* PtAuAs2 [P-3m1]: PET-OMat-S (machine-learned potential) average volume per atom 19.7 Å^3/atom
* Nb11Ru [Immm]: PBEsol average volume per atom 17.0 Å^3/atom
* Zr4WC4 [I4/m]: r2SCAN average volume per atom 13.7 Å^3/atom
* Zr4AsSe5 [C2/m], (001) biaxial strain, ε = +2.4%: HSE06 average volume per atom 24.3 Å^3/atom